At the r²SCAN+rVV10 level, CsLiCu2I4 [I222] shows an electron mass parallel to the a-axis of 0.51 m_e, a m_e* along b of 0.65 m_e and a m_e*[001] of 0.80 m_e. At the r²SCAN level, NbV3Ga2 [C2/m] shows an interband part of Im ε(ω) at a photon energy of 0.5 eV of 74, an interband part of Im ε(ω) at a photon energy of 0.75 eV of 49, an interband part of Im ε(ω) at a photon energy of 1 eV of 43, an interband part of Im ε(ω) at a photon energy of 1.25 eV of 38, an interband part of Im ε(ω) at a photon energy of 1.5 eV of 30 and an interband part of Im ε(ω) at a photon energy of 2 eV of 25.